Computed values

crystal, symmetry, theory, result
HfZr4N, C2/c, r2SCAN, mean Hf Bader volume 28.2 Å^3; mean Zr Bader volume 19.9 Å^3; mean N Bader volume 11.9 Å^3
ZnIn2Te4, I-4, r2SCAN+rVV10, mean Zn Bader volume 17.2 Å^3; mean In Bader volume 24.4 Å^3; mean Te Bader volume 42.0 Å^3